Simulation summary

[HISS] LaCuOTe (lanthanum copper oxytelluride) in P4/nmm, no. 129: volume = 20.6 Å³/atom
[r2SCAN] CdHgZn2Se4 in R3m, no. 160: density = 6.098 g/cm³, mean distance to the nearest neighbour = 2.522 Å, lattice constant a = 4.166 Å, lattice constant c = 41.29 Å, mean distance from the Se site to its 4 nearest neighbours = 2.564 Å